First-principles data

Al3Co2 in P-3m1, #164 by AM05 => volume 13 Å^3/atom